First-principles data

Calculations on the reaction O-H* + Ti(NMe2)4 → O-Ti(NMe2)3* + HNMe2 (first ligand exchange) on Si(111), with one OH on each top Si atom (computational cell spanning 1.15 nm^2) with HSE06-D3(BJ)//r2SCAN+rVV10 with a ωB97M-V cluster correction (remark: not checked against measurements) yield an adsorption energy before reaction (negative if bound) of -0.74 eV, a reaction energy (from the separated reactants to the separated products) of -1.33 eV, a reaction energy (from the separated reactants to the adsorbed products, before desorption) of -1.79 eV and a desorption energy of the gaseous product of 0.46 eV.
Calculations on the etch step *Ni + *OH + HF(g) → *Ni-F + H2O(g) (HF turning OH into H2O; once the site has reacted with 1 HF) on bare (100) facet of NiO (in-plane supercell area: 1.38 nm2) with r2SCAN+rVV10 (remark: not checked against measurements; no Hubbard U) yield an adsorption energy before reaction (negative if bound) of -1.26 eV and a reaction energy (from the separated reactants to the separated products) of 0.37 eV.
Calculations on the reaction Ge2H6(g) + H* → GeH3* + GeH4(g) (exchange with a surface group; the molecule's Ge atom gives one of its own H atoms to the leaving group, and takes the surface's) at a surface Sn atom next to Ge on H-terminated Ge(001)-(2×1) (2.56 nm² simulation cell) with rev-vdW-DF2//r2SCAN+rVV10 (remark: not checked against measurements) yield an adsorption energy before reaction (negative if bound) of -0.31 eV and a reaction energy (from the separated reactants to the separated products, at the best site found) of -0.40 eV.
Calculations on the reaction O-H* + Co(acac)3 → O-Co(acac)2* + Hacac (first ligand exchange) on α-cristobalite SiO2(101) terminated by 4.9 non-geminal single silanol groups per nm² (1.63 nm² simulation cell) with r2SCAN+rVV10 (remark: not checked against measurements) yield an adsorption energy before reaction (negative if bound) of -1.44 eV, a reaction energy (from the separated reactants to the separated products) of 0.40 eV, a reaction energy (from the separated reactants to the adsorbed products, before desorption) of -1.11 eV and a desorption energy of the gaseous product of 1.51 eV.
Calculations on the reaction WF6 → WF5* + F* (dissociative adsorption) on bare Au(111) facet (1.16 nm² simulation cell) with rev-vdW-DF2//r2SCAN+rVV10 (remark: not checked against measurements) yield an adsorption energy before reaction (negative if bound) of -0.24 eV.
Calculations on the ligand transfer F* + AlCl(CH3)2 → Cl* + AlF(CH3)2, which hands Cl to a top Ga atom (originally bonded to 5 F; already with 2 Cl in place of as many F) on GaF3(01-12) at its fivefold site (2.01 nm² cell) with r2SCAN+rVV10 (remark: not checked against measurements) yield an adsorption energy before reaction (negative if bound) of -2.36 eV.
With r2SCAN+rVV10, we obtain for the etch step CH2F2(g) → CH2 (on 1 N) + 2 F (each on 1 Al), with the surface's Al-N formed, and Al-N parted (CH2F2 breaking its C-F bond) on unpassivated AlN(10-10) surface (lateral cell size: 0.93 nm²) (remark: not checked against measurements; crowded by its periodic images) an adsorption energy before reaction (negative if bound) of -1.02 eV and a reaction energy (from the separated reactants to the product) of -5.70 eV.
Calculations on the etch step PF3(g) → F (on 1 Al) + PF2 (on 1 O) (PF3 breaking its P-F bond) on bare amorphous Al2O3 (1.11 nm² cell) with rev-vdW-DF2//r2SCAN+rVV10 (remark: not checked against measurements; one patch of a glass that a learned potential made) yield an adsorption energy before reaction (negative if bound) of -0.71 eV and a reaction energy (from the separated reactants to the product) of -2.03 eV.
With r2SCAN+rVV10, we obtain for the reaction Ge2H6(g) + Cl* → GeH3* + GeH3Cl(g) (exchange with a surface group; the two bonds swap partners) at a surface Ge atom on Cl-terminated Ge(110) (1.36 nm² simulation cell) (remark: not checked against measurements; includes the strain of a crowded layer) an adsorption energy before reaction (negative if bound) of -0.30 eV and a reaction energy (from the separated reactants to the separated products, at the best site found) of -0.44 eV.
Calculations on the reaction Si-H* + ZrCp(NMe2)3 → Si-Zr(C5H5)(NMe2)2* + HNMe2 (ligand exchange on a hydrogen-ended surface) on H/Si0.5Ge0.5(100)-(2×1) with 1 H on every dimer atom (1.22 nm² simulation cell) with HSE06-D3(BJ)//r2SCAN+rVV10 (remark: not checked against measurements; one random arrangement of the alloy) yield an adsorption energy before reaction (negative if bound) of -0.81 eV, a reaction energy (from the separated reactants to the separated products) of -0.61 eV, a reaction energy (from the separated reactants to the adsorbed products, before desorption) of -0.99 eV and a desorption energy of the gaseous product of 0.38 eV.
With ωB97M-V//r2SCAN+rVV10, we obtain for the etch step (*N)2(*NH)SiF + HCl(g) → (*N)2SiClF···*NH2 (HCl adding across the Si-N back bond (to *NH)) on NH2/NH-terminated β-Si3N4(0001) (6.0 and 6.0 nm⁻², respectively) (in-plane supercell area: 1.50 nm2) (remark: not checked against measurements; a proton is already shared or passed in the adsorbed state) an adsorption energy before reaction (negative if bound) of -1.00 eV.
With r2SCAN+rVV10, we obtain for the reaction O-H* + AlEt3 → O-AlEt2* + C2H6 (first ligand exchange) on (001) surface of monoclinic HfO2, hydroxylated with 7.6 bridging OH per nm² (computational cell spanning 1.06 nm^2) (remark: not checked against measurements) an adsorption energy before reaction (negative if bound) of -2.03 eV, a reaction energy (from the separated reactants to the separated products) of -2.44 eV, a reaction energy (from the separated reactants to the separated products, at the best site found) of -3.47 eV, a reaction energy (from the separated reactants to the adsorbed products, before desorption) of -2.70 eV and a desorption energy of the gaseous product of 0.26 eV.